Computed values

Q: What does r2SCAN give for Hf6Ti7B16 (space group Immm)?
A: The V/N is 10.9 A^3/atom.

Q: What does r2SCAN give for Ba2AcBiO6 (space group I4/m)?
A: The hole effective mass in the heaviest direction is 1.87 m₀, the hole density-of-states effective mass is 4.05 m₀, the vertical energy spacing from the valence band edge to the next band below is 0.17 eV and the smallest separation ΔE_min to the next band for near-edge hole states is 0.09 eV.

Task: estimate the r2SCAN result for potassium technetium fluoride (KTcF6) (space group R-3m).
Answer: enthalpy of formation -2.59 eV per atom

Q: What does r2SCAN+U give for lanthanum cobalt oxide (La2Co2O5) (space group Ima2)?
A: The theoretical band gap is 2.42 eV.